DFT results

Cd4 Se3 Te1 in Pmm2 / DFT-r2SCAN / V/N 30.3 Å³ per atom
Hg2ZnO3 in Cmc21 / DFT-r2SCAN / shear modulus 9 GPa / E 26 GPa